formula, space group, system, method, adsorption energy of whole H2O in r2SCAN [eV]
Zr6N5, C2/m, (131) surface, DFT (r2SCAN), -0.75